r2SCAN gives La2Rh4PtSn3 in P-4m2 a Fermi-level density of states of 0.59 per eV per atom.
r2SCAN predicts that NbRh3Ga2 in P4/mmm has a Fermi-level density of states of 0.32 per eV per atom.
r2SCAN gives MgMn2S4 in I41/amd a Fermi-level density of states of 0.27 per eV per atom.
r2SCAN gives Ta5Nb6Pt in Immm a Fermi-level density of states of 0.91 per eV per atom.
r2SCAN predicts that ScZr5In3 in P63/mcm has a Fermi-level density of states of 0.82 per eV per atom.
r2SCAN predicts that Lu2Pd2Pb in P4/mbm has a Fermi-level density of states of 0.52 per eV per atom.
r2SCAN gives NaNiUSe3 in Cmcm a Fermi-level density of states of 0.36 per eV per atom.
r2SCAN+rVV10 gives Pd3RhTe8 in C2/m a Fermi-level density of states of 0.33 per eV per atom.